[DFT-PBEsol] Ag2ZnGeSe2Te2 (C2): K0 = 52 GPa
[DFT-PBEsol] Zn2Cd3SSe4 (Imm2), +0.75% biaxial strain in the (001) plane (remark: without LO-TO splitting): ω_max(Γ) = 283 cm^-1
[optB88-vdW+U] Eu4AgAs (Cmmm): magnetic moment per atom = 4.93 μB per atom
[DFT-PBEsol] Ca4ZnIn (P4/mmm): formation energy from the elements = -0.25 eV per atom
[DFT-HSE06] MoGeP (P4/nmm) (remark: without LO-TO splitting): ω_max(Γ) = 362 cm^-1
[DFT-r2SCAN] wolframite-type ScTaO4 (P2/c), +1% uniaxial strain along [100]: minimum optical phonon frequency ω_min at the Γ point (imaginary modes negative) = 115.1 cm^-1, orientationally averaged electronic relative permittivity εr,∞ = 4.663, mean long-wavelength refractive index = 2.159
[DFT-PBEsol] cadmium oxide (CdO) (I4/m): minimum optical phonon frequency ω_min at the Γ point (imaginary modes negative) = 34.78 cm^-1
[DFT-r2SCAN] ordered Ga0.75Al0.25As0.25Sb0.75 (Pmm2), -2.4% biaxial strain in the (100) plane: longest Ga bond length in the first coordination shell = 2.627 angstrom, lattice strain perpendicular to the (100) planes = 1.431 %
[r2SCAN+D3(BJ)] Mo2S2SeTe (Cm), -2% biaxial strain in the (100) plane: calculated VBM–CBM gap = 0.85 eV
[DFT-PBEsol] Cd2OS (P3m1), at 1.5 GPa: volume = 19.7 Å3/atom
[DFT-r2SCAN] BaCuGe2 (R-3m), on the lattice of BaPdGe2: ρ × λ parallel to the c axis = 26.62 10⁻¹⁶ Ω m²
[DFT-r2SCAN] ordered Si0.5Ge0.5 (R-3m), +3% biaxial strain in the (11-20) plane: cell parameter along the c axis = 39.63 angstrom, crystal density = 3.723 g/cm³, mean nearest-neighbour distance = 2.426 angstrom, smallest first-neighbour distance of germanium = 2.445 angstrom, longest Ge bond length in the first coordination shell = 2.511 angstrom, lattice strain perpendicular to the (11-20) planes = -1.109 %
[PET-MAD-S 1.6 (machine-learned potential)] WPd2Ag (P4/mmm): minimum optical phonon frequency ω_min at the Γ point (imaginary modes negative) = 89.67 cm^-1
[MACE-MPA-0 (machine-learned potential)] InBNAs (R3m): minimum optical phonon frequency ω_min at the Γ point (imaginary modes negative) = 21.42 cm^-1
[EAM (force field)] Zr2PdNi3Al2 (P3m1): K0 = 115 GPa
[r2SCAN+D4] Rb2LaBiS4 (P2/m): harmonic mean of the directional hole effective masses = 0.712 mₑ